Calculated properties

1. molybdenum (Mo) (Im-3m), Ta-H pair (Ta on Mo's site and interstitial H), 108-site supercell, 2.85 Å apart, sharing 2 host neighbours, H beside 4 Mo: RPBE on rescaled r²SCAN geometries (remark: not checked against measurements) binding energy E<sub>b</sub> (positive values indicate an attractive interaction) 0.044 eV